DFT results

| compound | symmetry | system | functional | surface energy [J/m^2] |
|---|---|---|---|---|
| CrV3N4 | P-6m2 | (21-30) surface, no spin | DFT-r2SCAN | 3.31 |
| tetragonal germania (GeO$_{2}$) | I4/m | (110) face | DFT-r2SCAN | 0.71 |